Computed values

| Compound | Symmetry | System | Method | Result |
|---|---|---|---|---|
| NaCl-type SnP | - | [001] axis strained uniaxially by -3% | vdW-DF2 | average DOS within approximately ±0.2 eV of the Fermi level 0.402 states/eV per atom; uniaxial normal stress (compression negative) -3.210 GPa |
| rhombohedral NiCu<sub>3</sub> | R-3m | ε<sub>biax</sub> = +1% in the (0001) plane | PBE | average DOS within approximately ±0.2 eV of the Fermi level 0.518 states/eV per atom; mean magnitude of the group velocity on the Fermi surface 5.400 10⁵ m/s |